With r2SCAN, we obtain for tetragonal C1 Ga1 Ti3 (P4/mbm) an occupation n_3d per Ti atom of 2.8, a Ti 3d-band center vs. EF (occupied states) of -2.14 eV, an occupation n_4s per Ga atom of 1.2, a Ga 4s-band center vs. EF (occupied states) of -7.01 eV, an occupation n_4p per Ga atom of 2.7 and a Ga 4p-band center vs. EF (occupied states) of -2.44 eV.
Calculations on rhombohedral Te2 V1 (R3m) with r²SCAN+rVV10 yield an occupation n_3d per V atom of 3.9, a V 3d-band center vs. EF (occupied states) of -1.80 eV, an occupation n_5s per Te atom of 1.9, a Te 5s-band center vs. EF (occupied states) of -11.23 eV, an occupation n_5p per Te atom of 4.3 and a Te 5p-band center vs. EF (occupied states) of -2.88 eV.
With r2SCAN, we obtain for monoclinic Al1 Si1 Y2 (P21/m) an occupation n_4d per Y atom of 2.1, an Y 4d-band center vs. EF (occupied states) of -1.66 eV, an occupation n_3p per Al atom of 2.3, an Al 3p-band center vs. EF (occupied states) of -2.15 eV, an occupation n_3p per Si atom of 3.1 and a Si 3p-band center vs. EF (occupied states) of -2.53 eV.
Calculations on tetragonal C4 Hg1 N4 Se4 Zn1 (I-4) with r2SCAN yield an occupation n_5d per Hg atom of 10, a centroid of the occupied Hg 5d PDOS (E_VBM = 0) of -5.87 eV, an occupation n_3d per Zn atom of 9.9, a centroid of the occupied Zn 3d PDOS (E_VBM = 0) of -5.50 eV, an occupation n_2p per C atom of 2.1 and a centroid of the occupied C 2p PDOS (E_VBM = 0) of -4.10 eV.
With r2SCAN, we obtain for orthorhombic Cu2 La3 O8 Sr1 (Amm2) an occupation n_5d per La atom of 1.2, a La 5d-band center vs. EF (occupied states) of -3.43 eV, an occupation n_4f per La atom of 0.2, a La 4f-band center vs. EF (occupied states) of -2.57 eV, an occupation n_3d per Cu atom of 9.1 and a Cu 3d-band center vs. EF (occupied states) of -3.36 eV.
With r2SCAN, we obtain for rhombohedral Ce2 Cu1 Ir3 (R-3m) an occupation n_3d per Cu atom of 9.6 and a Cu 3d-band center vs. EF (occupied states) of -3.40 eV.
With r2SCAN, we obtain for monoclinic Au4 Sr1 (C2/m) an occupation n_5d per Au atom of 9.8 and an Au 5d-band center vs. EF (occupied states) of -4.11 eV.
With r²SCAN+rVV10, we obtain for rhombohedral As1 Na1 Te2 Zr2 (R-3m) an occupation n_4d per Zr atom of 3.1, a Zr 4d-band center vs. EF (occupied states) of -3.01 eV, an occupation n_4s per As atom of 1.5, an As 4s-band center vs. EF (occupied states) of -11.98 eV, an occupation n_4p per As atom of 3.8 and an As 4p-band center vs. EF (occupied states) of -4.12 eV.
With r2SCAN, we obtain for TaMn2Co3 (Cmmm) an occupation n_5d per Ta atom of 4.1, a Ta 5d-band center vs. EF (occupied states) of -3.13 eV, an occupation n_3d per Mn atom of 5.7, a Mn 3d-band center vs. EF (occupied states) of -2.38 eV, an occupation n_3d per Co atom of 7.8 and a Co 3d-band center vs. EF (occupied states) of -2.21 eV.
Calculations on monoclinic K2 P2 S6 Tl2 (C2/m) with r²SCAN+rVV10 yield an occupation n_3p per S atom of 4.7 and a centroid of the occupied S 3p PDOS (E_VBM = 0) of -2.03 eV.
With r2SCAN, we obtain for hexagonal In1 Mg4 Pd2 (P63/mmc) an occupation n_4d per Pd atom of 9.7, a Pd 4d-band center vs. EF (occupied states) of -2.93 eV, an occupation n_5s per In atom of 1.6, an In 5s-band center vs. EF (occupied states) of -5.70 eV, an occupation n_5p per In atom of 3.5 and an In 5p-band center vs. EF (occupied states) of -2.48 eV.
Calculations on orthorhombic Ca1 Ge4 Pd4 Sc2 (Immm) with r2SCAN yield an occupation n_4p per Ge atom of 3.2 and a Ge 4p-band center vs. EF (occupied states) of -3.18 eV.
With r2SCAN, we obtain for monoclinic O6 Rb5 Rh2 (C2/c) an occupation n_4p per Rb atom of 5.9, a centroid of the occupied Rb 4p PDOS (E_VBM = 0) of -11.10 eV, an occupation n_4d per Rh atom of 7.1, a centroid of the occupied Rh 4d PDOS (E_VBM = 0) of -3.21 eV, an occupation n_2p per O atom of 5.0 and a centroid of the occupied O 2p PDOS (E_VBM = 0) of -2.92 eV.
Calculations on NiAs-type VP (P63/mmc) with r2SCAN yield an occupation n_3d per V atom of 4.0, a V 3d-band center vs. EF (occupied states) of -2.21 eV, an occupation n_3p per P atom of 3.7 and a P 3p-band center vs. EF (occupied states) of -3.99 eV.
With r²SCAN+U, we obtain for trigonal Cl2 F6 K3 W1 (P-3m1) an occupation n_2p per F atom of 5.5 and a centroid of the occupied F 2p PDOS (E_VBM = 0) of -5.03 eV.
Calculations on Ba4AgTa3O12 (Im-3m) with r2SCAN yield an occupation n_2p per O atom of 5.0 and a centroid of the occupied O 2p PDOS (E_VBM = 0) of -4.67 eV.